formula, space group, case, theory, remark, theoretical bandgap [eV]
trigonal RbK₂Br₃, "P3̄m1, No. 164", -, HSE06, -, 5.47
tetragonal Sn₄Te₅, "I4/m, No. 87", -, HSE06, -, 0.00
monoclinic KNa₂POS₃, "Cm, No. 8", +3% biaxial strain in the (001) plane, vdW-DF3-opt1, -, 3.08
orthorhombic NiAlGa, "Amm2, No. 38", -, HSE12s, -, 0.00
orthorhombic TeOF₂, "Pca2₁, No. 29", -, r2SCAN+D3(BJ), -, 3.90
Mn2RuC6N6, P-31m, -, PBEsol+DMFT, not the ground state, 3.60
monoclinic Sr₄Zn₂SbAsBi₂, "Cm, No. 8", -, HSE06, -, 0.60
rhombohedral LiLuC₂O₆, "R3̄, No. 148", "+2.4% uniaxial strain along [0001], other dimensions held", HSE06, -, 6.59